zircon-type ScVO4 in I4_1/amd, +3% biaxial strain parallel to (001), zero out-of-plane strain | PET-OMAD-S+D3(BJ) (machine-learned potential) | ΔE vs. the undeformed cell: 20.31 meV per atom | mean biaxial stress (tension positive): 8.703 GPa
Sr4Te3S in Pm-3m, uniaxially strained by +2% along [001], zero transverse strain | r2SCAN | ΔE vs. the undeformed cell: 3.530 meV per atom | axial stress under uniaxial loading (tensile positive): 1.542 GPa
Re3Ir intermetallic in Pm-3m, (001) biaxial strain, ε = +2% | SCAN (remark: doubtful) | ΔE vs. the undeformed cell: 19.17 meV per atom
Zn4SiGe3O12 in Cm, (010) biaxial strain, ε = +3% | r2SCAN | ΔE vs. the undeformed cell: 5.837 meV per atom | mean biaxial stress (tension positive): 2.515 GPa
SiO2 in Cc, +1.5% [010]/[001] shear strain | non-SCC DFTB (tight binding) | ΔE vs. the undeformed cell: 0.225 meV per atom | shear component of the stress tensor: 0.336 GPa
LaIrPd intermetallic in Imma, +4.5% biaxial strain parallel to (001), zero out-of-plane strain | CHGNet 0.3.0 (machine-learned potential) | ΔE vs. the undeformed cell: 63.94 meV per atom | mean biaxial stress (tension positive): 10.06 GPa
In3PAsSb in Pm, -2% biaxial strain in the (001) plane | PBEsol | ΔE vs. the undeformed cell: 8.301 meV per atom | mean biaxial stress (tension positive): -2.317 GPa
B19 TiPd in Pmma, -1% uniaxial strain along [001] | MACE-MPA-0 (machine-learned potential) | ΔE vs. the undeformed cell: 0.768 meV per atom | axial stress under uniaxial loading (tensile positive): -1.571 GPa
Cu2HgGeSe2Te2 in Amm2, +3.6% uniaxial strain along [100] | PET-OMAD-S+D3(BJ) (machine-learned potential) | ΔE vs. the undeformed cell: 4.987 meV per atom | axial stress under uniaxial loading (tensile positive): 1.804 GPa
V in Im-3m, -1% biaxial strain in the (111) plane | MACE-MPA-0 (machine-learned potential) | ΔE vs. the undeformed cell: 0.399 meV per atom | mean biaxial stress (tension positive): -0.548 GPa
zirconium platinum silicide (ZrPtSi) in Pnma, uniaxially strained by +3.6% along [100], zero transverse strain | MACE-MPA-0 (machine-learned potential) | ΔE vs. the undeformed cell: 17.31 meV per atom | axial stress under uniaxial loading (tensile positive): 8.769 GPa
magnesium zinc oxide (MgZn4O5) in Immm, (001) biaxial strain, ε = +1% | r2SCAN | ΔE vs. the undeformed cell: 2.052 meV per atom | mean biaxial stress (tension positive): 3.381 GPa
Rh3Ni7 in C2/m, -2% biaxial strain in the (100) plane | PBEsol (remark: doubtful) | ΔE vs. the undeformed cell: 13.24 meV per atom
Ti3Se4 in C2/m, +2.4% shear strain between [010] and [001] | PET-OMat-S (machine-learned potential) | ΔE vs. the undeformed cell: 1.448 meV per atom | shear component of the stress tensor: 0.952 GPa
HfTa2W8 intermetallic in C2/m, +0.75% axial strain in the [001] direction | PET-OMat-S (machine-learned potential) | ΔE vs. the undeformed cell: 0.764 meV per atom | axial stress under uniaxial loading (tensile positive): 1.884 GPa
Nb2WCo4Ag intermetallic in Pmmm, uniaxially strained by +3% along [100], zero transverse strain | PET-OMat-S (machine-learned potential) | ΔE vs. the undeformed cell: 8.986 meV per atom | axial stress under uniaxial loading (tensile positive): 6.718 GPa